Calculations on the (11-20) surface plane of BiSn3Cu2Au2 [P3m1, #156] (d_slab = 4.3 Å) with DFT-HSE06 (remark: doubtful) yield a D(E) averaged from about 0.2 eV below to about 0.2 eV above E_F of 0.354 states/eV per atom. With DFT-HSE06, we obtain for the (11-20) surface plane of dihafnium sulfide (Hf2S) [P-3m1, #164] (d_slab = 6.8 Å) a D(E) averaged from about 0.2 eV below to about 0.2 eV above E_F of 0.389 states/eV per atom. Calculations on Y4ScSe4 [I4/m] with DFT-PBEsol yield a D(E) averaged from about 0.2 eV below to about 0.2 eV above E_F of 0.681 states/eV per atom, a Voigt–Reuss–Hill shear modulus of 32.64 GPa, a VRH-averaged elastic modulus E of 85.58 GPa, a C11 of 131.4 GPa, a C12 of 59.48 GPa and a C13 of 27.03 GPa. Calculations on Mo2Ta5 [C2/m, #12] with r2SCAN+SOC yield a D(E) averaged from about 0.2 eV below to about 0.2 eV above E_F of 0.856 states/eV per atom. With DFT-r2SCAN, we obtain for the (0 1 0) surface plane of Cu2AgCa2 [C2/c, #15] (d_slab = 8.4 Å) a D(E) averaged from about 0.2 eV below to about 0.2 eV above E_F of 0.504 states/eV per atom. Calculations on V3C [Pmmn, #59] with DFT-PBEsol yield a D(E) averaged from about 0.2 eV below to about 0.2 eV above E_F of 0.598 states/eV per atom, a Voigt–Reuss–Hill shear modulus of 111.9 GPa, a VRH-averaged elastic modulus E of 287.5 GPa, a VRH Poisson's ratio of 0.285, an aggregate compressional wave velocity V_P of 7.831 km/s and a S-wave velocity of the polycrystalline material of 4.296 km/s. Calculations on AlCuPt2 [I4/mmm, #139] with DFT-PBEsol yield a D(E) averaged from about 0.2 eV below to about 0.2 eV above E_F of 0.246 states/eV per atom, an average band velocity magnitude at E_F of 9.449 10⁵ m/s, a Voigt–Reuss–Hill shear modulus of 81.90 GPa, a VRH-averaged elastic modulus E of 218.7 GPa, a C11 of 310.7 GPa and a C12 of 170.9 GPa. With vdW-DF2, we obtain for the (1 1 0) surface plane of NiCoZrHf [Amm2, #38] (d_slab = 5.0 Å) a D(E) averaged from about 0.2 eV below to about 0.2 eV above E_F of 0.884 states/eV per atom.